* In₂SbBi (R3m, #160): DFT (PBEsol) minimum optical phonon frequency ω_min at the Γ point (imaginary modes negative) 25.83 cm^-1
* LuTiO₂S (P4/mmm, #123): DFT (PBE) calculated energy gap 0.00 eV